r²SCAN+rVV10 predicts that Zr_1 on Ta(110) has a shortest distance to an Ta atom at the transition state of the lowest-barrier hop of 2.67 Å, an adatom z coordinate at the saddle point of the easiest hop, with the clean surface's topmost atom at z = 0 of 2.12 Å, a Bader charge at the saddle point for the most favorable hop of 0.53 e and a size of the adatom's Hirshfeld spin moment at the activated state of the easiest hop of 1.00 Bohr magnetons.